We ran hybrid DFT (HSE06) on Hf2TaIr (P4/mmm) and found that its electronic density of states near the Fermi level (within about 0.2 eV) is 0.586 states/eV per atom and its Fermi velocity averaged over the Fermi surface is 5.416 10⁵ m/s.

When BaMgAuGa2 (Imm2) is calculated with optB88-vdW, the theoretical band gap is 0.0 eV.

When HfNbTi2O8 (Cmmm) is calculated with DFT (r2SCAN), the ΔHf is -3.3 eV atom⁻¹.

When TiCu3 (P63/mmc) is calculated with HISS, the electronic density of states near the Fermi level (within about 0.2 eV) is 0.604 states/eV per atom.